At the rev-vdW-DF2 on r²SCAN+rVV10 geometries level, one Pt atom on free-standing monolayer h-BN with a single B vacancy, at 6% biaxial tension (remark: not checked against measurements; leaving the opening costs more) shows a barrier to pass through the sheet from where it lands of 0.42 eV.

At the RPBE on rev-vdW-DF2 geometries level, one titanium atom on an unsupported 1H-phase NbS2 monolayer with one sulfur vacancy on the upper side (remark: not checked against measurements) shows a barrier to pass through the sheet from where it lands (from above) of 1.25 eV and a barrier to pass through the sheet from where it lands (from below) of 1.81 eV.

At the r²SCAN+rVV10 level, K adatom on a free-standing graphene sheet with a C monovacancy edged by 3 N dopants, one on each rim site (remark: not checked against measurements; assumes that the spin changes freely) shows a barrier to pass through the sheet from where it lands of 8.23 eV.

According to r²SCAN+rVV10, single Al atom on freestanding 1H-WS2 monolayer with an S divacancy formed by removing the top and bottom S atoms of one column (remark: not checked against measurements; assumes that the spin changes freely) has a barrier to pass through the sheet from where it lands of 3.11 eV.

At the HSE06-D3(BJ) on r²SCAN+rVV10 geometries level, a free-standing h-BN monolayer with one B vacancy and one N atom on its surface (remark: r2SCAN+rVV10 missed the one such barrier measured; only between two bound sites, not for getting free; leaving the opening costs more; changing places with one of the sheet's atoms may be far easier; partly strain, at r2SCAN+rVV10's lattice constant) shows a barrier to pass through the sheet from where it lands of 0.58 eV.

According to r²SCAN+rVV10, single Ru atom on freestanding 1H-WSe2 monolayer with an Se divacancy formed by removing the top and bottom Se atoms of one column (remark: not checked against measurements; leaving the opening costs more) has a barrier to pass through the sheet from where it lands of 1.85 eV.

At the r²SCAN+rVV10 on rev-vdW-DF2 geometries level, single Bi atom on free-standing monolayer 1H-TaS2 with one S of the top layer substituted by O (remark: not checked against measurements; noisy, as this method makes the sheet falsely magnetic) shows a barrier to pass through the sheet from where it lands (from above) of 5.22 eV and a barrier to pass through the sheet from where it lands (from below) of 5.26 eV.

According to RPBE on r²SCAN+rVV10 geometries, single Al atom on bicrystalline freestanding monolayer h-BN, 21.8° tilt boundary, 5-7 ring structure with B-B bonds (remark: not checked against measurements) has a barrier to pass through the sheet from where it lands (from above) of 3.04 eV and a barrier to pass through the sheet from where it lands (from below) of 2.65 eV.